diamond cubic silicon, Pt substitutional paired with a Se substitutional, charge 0, spin 1, about C3v symmetry, nucleus: Pt with 3 Si at 2.31 to 2.32 Å and 1 Se at 2.50 Å, part of the defect and with the most spin / PBEsol on HSE06 geometries (remark: transition-metal guests' couplings missed their lab check; the ground state is unsure; a mean over unlike nuclei or directions; not a gapped ground state in this method; sensitive to the k-mesh; much of the isotropic part may be the PAW potential's error; rough, as it's sensitive to the k-mesh; the orbital term is left out, and may be large) / isotropic hfcc for ¹⁹⁵Pt: -58.0 MHz